Simulation summary

three-step thermal Rh ALD on Rh(211) (cyclopentadienylbis(ethylene)rhodium(I), then O2, then H2) (doses: 10 Pa for 2 s then 100 Pa for 10 s then 100 Pa for 10 s, with 5 s purges) was studied in a mean-field microkinetic model on rev-vdW-DF2 (worse than guessing on published processes) (remark: this model missed its lab check; every site acts as a step edge in the model; the precursor already loosens a ligand as it lands; the model has no sink for the precursor's carbon, so any that stays limits growth; no sign that the precursor is stable; saturation is unsure, as dense layers rebuild the surface; the precursor may go on decomposing, so the real window may end far lower; the film may be impure), where its ALD process window, max. temperature (50–400 °C scanned) equals 400 °C.

thermal ALD Ru on Ru(0001), pulse sequence [RuCl2(CO)3]2 → H2 (doses: 10 Pa for 2 s then 100 Pa for 10 s, with 5 s purges) was studied in a mean-field microkinetic model on optB88-vdW//rev-vdW-DF2 (worse than guessing on published processes) (remark: this model missed its lab check; the model has no sink for the precursor's carbon, so any that stays limits growth; no sign that the precursor is stable), where its ALD process window, max. temperature (50–400 °C scanned) equals 325 °C.

the thermal ALD recipe for Ir on Ir(111) (Ir(Me-amd)(CO)2 pulse, purge, NH3 pulse, purge) (doses: 10 Pa for 2 s then 100 Pa for 10 s, with 5 s purges, Me-amd: N,N'-dimethylacetamidinate) was studied in a mean-field microkinetic model on RPBE//rev-vdW-DF2 (worse than guessing on published processes) (remark: this model missed its lab check; the model has no sink for the precursor's carbon, so any that stays limits growth; no sign that the precursor is stable; near this end, growth that counts as self-limited may still rise with the dose), where its ALD process window, max. temperature (50–400 °C scanned) equals 400 °C.